## SrRhO6At (P312)
DFT-HSE06 results
E_f: -1.19 eV per atom

## YAsSe (Pnma), (010) surface, 3.9 Å film
mTASK results
E_vac − E_VBM: 5.23 eV

## Nb2W2S5Te3 (P3m1), neutral tellurium on the sulfur site (Te_S) (site 5 of 5), supercell of 36 atoms
DFT (LDA) results
DOS within ~0.4 eV of E_F: 0.474 states/eV per atom

## TiSn3S8 (P2/m), free-standing 2D crystal, 2L
r2SCAN+D3(BJ) results
cleaving energy: 0.32 J/m2